HISS predicts that a regular Ge-Ge bond with 2 added H in the interfacial region of nitrided GeO<sub>2</sub> on Ge(001) (1.1 Å into the Ge from interface 2) (remark: one site in one model; shallow levels aren't counted; the passivant doesn't stay bonded at the defect; its depth differs with its charge) has a thermodynamically stable charge state with the Fermi level at the Ge valence band maximum of 2 e and a stable defect charge at the n-type limit of the Ge gap (E<sub>F</sub> = E<sub>CBM</sub>) of 0.00 e.